Calculated properties

Calculations on the (101) surface of AgSn4 (P4/nbm) (6.6 Å film) with PBEsol yield a work function of 4.2 eV.
Calculations on a (110)-oriented Bi$_4$Rh surface (P4/nbm, no. 125) (slab thickness = 6.6 Å) with HSE06 yield a work function of 4.0 eV.
Calculations on a (100)-oriented Au$_4$Ti$_3$ surface (I4/mmm, no. 139) (slab thickness = 5.0 Å) with PBEsol (remark: doubtful: the cell isn't fully relaxed) yield a work function of 4.1 eV.
Calculations on a (11-20)-oriented MoCrCN surface (P-3m1, no. 164) (slab thickness = 4.1 Å) with SG4 yield a work function of 4.2 eV.
Calculations on a (10-11)-oriented Ag$_2$Au$_2$Mg$_3$ surface (R-3m, no. 166) (slab thickness = 11.7 Å) with r2SCAN yield a work function of 3.7 eV.
With PBEsol, we obtain for a (010)-oriented Cu$_3$Co$_3$Ta$_2$ surface (Cm, no. 8) (slab thickness = 5.4 Å) a work function of 4.6 eV.
Calculations on the (10-11) surface of Ca3Mg4Y2 (P-3m1) (12.9 Å film) with LDA yield a work function of 3.2 eV.
Calculations on a (10-10)-oriented Mn$_3$Hf$_2$Ge surface (P6$_3$/mmc, no. 194) (slab thickness = 8.5 Å) with PBEsol yield a work function of 4.2 eV.